Simulation summary

## SnTiS4 in P-4m2
DFT (PBEsol) results
ΔH<sub>f</sub>: -0.64 eV per atom

## Mn<sub>2</sub>Fe<sub>2</sub>Co in Cm, +3.6% (001) biaxial strain
MEAM (force field) results
energy difference ΔE with respect to the unstrained lattice: 13.13 meV per atom
mean in-plane normal stress in the tension-positive convention: 3.372 GPa

## MgCuO3 in R-3
DFT (PBE) results
bulk modulus: 145 GPa

## Ta<sub>2</sub>Nb<sub>2</sub>Si<sub>3</sub>Ge in Pm, +1.5% (001) biaxial strain
DFT (PBEsol) results
longest Ta bond length in the first coordination shell: 3.277 Å
out-of-plane strain normal to (001): -1.695 %

## Ag<sub>3</sub>AuCl<sub>4</sub> in I4/mmm
DFT (PBE) results
ΔH<sub>f</sub>: -0.28 eV per atom

## CrAu4 in I4/m, +1% uniaxial strain along [100]
DFT (PBE) results
lattice constant c: 4.061 Å
theoretical density: 16.01 g/cm3
mean NN distance: 2.874 Å
shortest bond length from Cr to its first coordination sphere: 2.880 Å
longest Cr bond length in the first coordination shell: 2.937 Å
mean transverse strain ε<sub>trans</sub>: -0.404 %

## SrLuAl<sub>4</sub>Ge<sub>4</sub> in P2/m
WC results
electronic density of states near the Fermi level (within about 0.2 eV): 0.207 states/eV per atom

## wurtzite SiGe in P63mc
GFN1-xTB (tight binding) results
theoretical smallest direct gap: 1.050 eV

## mercury sulfide (HgS) in P6<sub>3</sub>mc, initial space group P63mc, form 2
PET-OMat-S (machine-learned potential) results
ΔH<sub>f</sub>: -0.12 eV per atom
expt.: HgS (red, P3121): formation enthalpy -13.9 kcal/mol (298 K)

## β-germanium nitride, (0001) in-plane biaxial strain of -1.5%, no out-of-plane cell relaxation
DFT (PBE) results
mean NN distance: 1.842 Å
shortest bond length from N to its first coordination sphere: 1.837 Å
longest N bond length in the first coordination shell: 1.852 Å

## SbAlNP in R3m, keeping the GaAlNP lattice
DFT (PBE) results
mean NN distance: 2.037 Å
mean Sb-site bond distance (CN = 4): 2.212 Å

## Co in I4/mmm
DFT-LDA results
net magnetic moment μ: 1.63 μB per atom
expt.: Co (hcp, P63/mmc): saturation moment per atom 1.715 μB (0 K)